Simulation summary

F9NaO3Rb4SnW(0001) surface [R3m] by DFT-r2SCAN (remark: may be polar) → surface energy γ 0.42 J m⁻²